Crystal  Symmetry  Functional  Result  measured
Ru2TaIn  Fm-3m  r2SCAN+rVV10  mass density 13.16 g/cm3; ΔE vs. competing phases -100 meV atom⁻¹; energy of cohesion 6.53 eV atom⁻¹  -
Mg3In2Te4  P-3m1  r2SCAN+rVV10  mass density 4.53 g/cm3; ΔE vs. competing phases 130 meV atom⁻¹; energy of cohesion 2.95 eV atom⁻¹  -
Ba2EuReO6  Fm-3m  r²SCAN  mass density 7.66 g/cm3; ΔE vs. competing phases -36 meV atom⁻¹; energy of cohesion 5.84 eV atom⁻¹; N(E_F) 0.46 per eV per atom  -
SeO2  I4/m  r2SCAN+rVV10  mass density 2.87 g/cm3; ΔE vs. competing phases 58 meV atom⁻¹; energy of cohesion 3.49 eV atom⁻¹  SeO2 (selenolite, P42/mbc): density 4.162 g/cm³
Cu2Ni4(TeO6)(TeO3)2  P-1  r2SCAN+U  mass density 5.91 g/cm3; ΔE vs. competing phases 43 meV atom⁻¹  -
Mg8Ni15CrO24  Cmm2  r2SCAN+U  mass density 5.66 g/cm3; ΔE vs. competing phases 41 meV atom⁻¹  -
NbIn7Sb8  F-43m  r2SCAN+rVV10  mass density 5.64 g/cm3; ΔE vs. competing phases 144 meV atom⁻¹; energy of cohesion 3.06 eV atom⁻¹  -
GaF3  Pm-3m  r²SCAN  mass density 3.96 g/cm3; energy of cohesion 4.24 eV atom⁻¹  GaF3 (R-3c): cohesive energy 4.35 eV per atom (heats of formation); GaF3 (trigonal, R-3c): density 4.47 g/cm³ (heated in F2 at 630 C)
NiSi3P4  I-42m  r²SCAN  mass density 3.20 g/cm3; ΔE vs. competing phases -11 meV atom⁻¹; energy of cohesion 4.32 eV atom⁻¹  -
CsBa2TcO6  P21/c  r²SCAN  mass density 5.77 g/cm3; ΔE vs. competing phases 47 meV atom⁻¹; energy of cohesion 5.04 eV atom⁻¹  -
CsNb6W3Si18N36  P-6m2  r²SCAN  mass density 4.28 g/cm3; ΔE vs. competing phases 56 meV atom⁻¹; energy of cohesion 6.15 eV atom⁻¹; N(E_F) 0.11 per eV per atom  -
Ge3Si  P3m1  r²SCAN  mass density 4.62 g/cm3; ΔE vs. competing phases 25 meV atom⁻¹; energy of cohesion 4.05 eV atom⁻¹  -